Simulation summary

scalar-relativistic r2SCAN gives a neutral He atom interacting with a neutral N atom in vacuum (lowest electronic state identified) a highest occupied orbital energy (0.25 Å apart) of -8.70 eV, a highest occupied orbital energy (0.3 Å apart) of -8.50 eV, a highest occupied orbital energy (0.35 Å apart) of -8.31 eV, a highest occupied orbital energy (0.4 Å apart) of -8.12 eV, a highest occupied orbital energy (0.45 Å apart) of -7.93 eV and a highest occupied orbital energy (0.5 Å apart) of -7.73 eV.
scalar-relativistic r2SCAN predicts that a neutral Cl atom interacting with a neutral Sc atom in vacuum (lowest electronic state identified) has a highest occupied orbital energy (1.6 Å apart) of -3.71 eV, a highest occupied orbital energy (1.8 Å apart) of -3.89 eV and a highest occupied orbital energy (2 Å apart) of -2.97 eV.
scalar-relativistic r2SCAN predicts that a neutral He atom interacting with a neutral Cu atom in vacuum (lowest electronic state identified) has a highest occupied orbital energy (0.25 Å apart) of -3.34 eV, a highest occupied orbital energy (0.3 Å apart) of -3.36 eV, a highest occupied orbital energy (0.35 Å apart) of -3.39 eV, a highest occupied orbital energy (0.4 Å apart) of -3.43 eV, a highest occupied orbital energy (0.45 Å apart) of -3.47 eV and a highest occupied orbital energy (0.5 Å apart) of -3.52 eV.
scalar-relativistic r2SCAN gives an isolated pair of neutral As and Hf atoms (lowest electronic state found) a highest occupied orbital energy (0.35 Å apart) of -5.67 eV, a highest occupied orbital energy (0.4 Å apart) of -4.77 eV, a highest occupied orbital energy (0.45 Å apart) of -4.48 eV, a highest occupied orbital energy (0.5 Å apart) of -4.56 eV, a highest occupied orbital energy (0.6 Å apart) of -5.20 eV and a highest occupied orbital energy (0.7 Å apart) of -5.06 eV.
scalar-relativistic r2SCAN predicts that a neutral P atom interacting with a neutral Ge atom in vacuum (lowest electronic state identified) has a highest occupied orbital energy (1.1 Å apart) of -4.32 eV, a highest occupied orbital energy (1.2 Å apart) of -4.83 eV, a highest occupied orbital energy (1.3 Å apart) of -5.36 eV, a highest occupied orbital energy (1.4 Å apart) of -5.84 eV, a highest occupied orbital energy (1.5 Å apart) of -6.24 eV and a highest occupied orbital energy (1.6 Å apart) of -6.55 eV.
scalar-relativistic r2SCAN predicts that a neutral K atom interacting with a neutral Tl atom in vacuum (lowest electronic state identified) has a highest occupied orbital energy (0.7 Å apart) of -3.62 eV, a highest occupied orbital energy (0.8 Å apart) of -3.55 eV, a highest occupied orbital energy (0.9 Å apart) of -3.64 eV, a highest occupied orbital energy (1 Å apart) of -3.73 eV, a highest occupied orbital energy (1.1 Å apart) of -3.75 eV and a highest occupied orbital energy (1.2 Å apart) of -3.68 eV.
scalar-relativistic r2SCAN gives a neutral H atom interacting with a neutral Y atom in vacuum (lowest electronic state identified) a highest occupied orbital energy (0.05 Å apart) of -3.26 eV, a highest occupied orbital energy (0.07 Å apart) of -3.25 eV, a highest occupied orbital energy (0.1 Å apart) of -3.22 eV, a highest occupied orbital energy (0.125 Å apart) of -3.18 eV, a highest occupied orbital energy (0.15 Å apart) of -3.16 eV and a highest occupied orbital energy (0.2 Å apart) of -3.15 eV.
scalar-relativistic r2SCAN gives a neutral B atom interacting with a neutral Bi atom in vacuum (lowest electronic state identified) a highest occupied orbital energy (1.1 Å apart) of -7.25 eV, a highest occupied orbital energy (1.2 Å apart) of -7.12 eV, a highest occupied orbital energy (1.3 Å apart) of -6.92 eV, a highest occupied orbital energy (1.4 Å apart) of -6.68 eV, a highest occupied orbital energy (1.5 Å apart) of -6.45 eV and a highest occupied orbital energy (1.6 Å apart) of -6.23 eV.
scalar-relativistic r2SCAN gives a neutral Kr atom interacting with a neutral Xe atom in vacuum (lowest electronic state identified) a highest occupied orbital energy (0.3 Å apart) of -4.48 eV, a highest occupied orbital energy (0.35 Å apart) of -3.37 eV, a highest occupied orbital energy (0.4 Å apart) of -3.18 eV, a highest occupied orbital energy (0.45 Å apart) of -3.60 eV, a highest occupied orbital energy (0.5 Å apart) of -4.02 eV and a highest occupied orbital energy (0.6 Å apart) of -3.47 eV.
scalar-relativistic r2SCAN gives an isolated pair of neutral O and Sb atoms (lowest electronic state found) a highest occupied orbital energy (0.5 Å apart) of -3.82 eV, a highest occupied orbital energy (0.6 Å apart) of -3.17 eV, a highest occupied orbital energy (0.7 Å apart) of -2.84 eV, a highest occupied orbital energy (0.8 Å apart) of -3.13 eV, a highest occupied orbital energy (0.9 Å apart) of -3.56 eV and a highest occupied orbital energy (1 Å apart) of -4.10 eV.
scalar-relativistic r2SCAN gives a neutral Be atom interacting with a neutral Ru atom in vacuum (lowest electronic state identified) a highest occupied orbital energy (0.125 Å apart) of -5.28 eV, a highest occupied orbital energy (0.15 Å apart) of -5.32 eV, a highest occupied orbital energy (0.2 Å apart) of -5.37 eV, a highest occupied orbital energy (0.25 Å apart) of -5.33 eV, a highest occupied orbital energy (0.3 Å apart) of -5.25 eV and a highest occupied orbital energy (0.35 Å apart) of -5.35 eV.
scalar-relativistic r2SCAN predicts that an isolated pair of neutral Cl and Ru atoms (lowest electronic state found) has a highest occupied orbital energy (0.6 Å apart) of -5.62 eV, a highest occupied orbital energy (0.7 Å apart) of -5.86 eV, a highest occupied orbital energy (0.8 Å apart) of -5.02 eV, a highest occupied orbital energy (0.9 Å apart) of -4.20 eV, a highest occupied orbital energy (1 Å apart) of -4.49 eV and a highest occupied orbital energy (1.1 Å apart) of -5.09 eV.